Crystal, System, Functional, Remark, "log10 of the surface reaction rate constant relative to the adsorbed state, k in s⁻¹, T = 250 °C"
amorphous SiO2 film surface with an areal OH density of 4.1/nm², "reaction O-[C4H12NSi]* + HfCp(NMe2)3 → O-Hf(C5H5)(NMe2)2* + [C4H12NSi]NMe2 (HfCp(NMe2)3 = (cyclopentadienyl)tris(dimethylamido)hafnium) at a full inhibitor layer of bis(dimethylamino)dimethylsilane (bound by SiMe2(NMe2)2 + H* → SiC4H12N* + C2H7N; 2.1 per nm²), less one molecule per cell,, 1.45 nm² cell, gas at 10 Pa", transition-state theory on HSE06-D3(BJ)//r2SCAN+rVV10, not checked against measurements; one patch of a glass that a learned potential made; the reference layer relaxed to a lower form; the slab has a lower form; with estimated vibrations, -9.7